Calculated properties

Task: estimate the r2SCAN+rVV10 result for the (11-20) facet of rhombohedral Sn2TeSe (space group R3m, no. 160).
Answer: surface energy 0.41 J/m²